Formula & Space group & observed & Method & Result \\
\hline
InPd$_2$Pr & P6$_3$/mmc, no. 194 & - & r2SCAN & formation energy from the elements -0.83 eV/atom \\
CeRe$_2$ & Fd$\bar{3}$m, no. 227 & - & PBE & average volume per atom 19.1 Å3/atom \\
HfMgPd (001) surface & P4/nmm, no. 129 & - & RPBE & RPBE ΔE$_{ads}$(*H) -0.06 eV; DFT-RPBE CO adsorption energy -0.49 eV; E$_{ads}$(H) − E$_{ads}$(CO) (RPBE) 0.43 eV \\
O$_5$PSb & C2/c, no. 15 & - & LDA & formation energy from the elements -2.08 eV/atom \\
MgCdP2O7 & P21/c & - & HSE06 & computed VBM–CBM gap 5.51 eV \\
AlNdO$_4$Sr & I4mm, no. 107 & - & r2SCAN & average volume per atom 12.3 Å3/atom \\
Al-doped 4H-SiC (N_Al = 10^20.1 cm⁻³, T$_{growth}$ = 2200 °C, anion share = 1) & - & - & HSE06 defect energies in mass action & log₁₀(p/cm⁻³) 19.06; solute supersaturation Δμ -0.189 eV \\
tetragonal AgInSe$_2$ & - & band gap 1.18 eV & HSE06 & computed VBM–CBM gap 0.93 eV \\